DFT results

compound  symmetry  method  C44 [GPa]  C55 [GPa]  C66 [GPa]  C15 [GPa]  C25 [GPa]  C35 [GPa]
Zr5Te  C2/m  DFT-r2SCAN  43.0  38.0  53.4  -17.8  13.2  7.8